Computed values

UAs<sub>2</sub>S<sub>6</sub> (space group P4<sub>2</sub>/m, no. 84)
functional: r2SCAN+rVV10
mean Bader charge (U): 2.18 e
mean Bader charge (As): 0.89 e
mean Bader charge (S): -0.66 e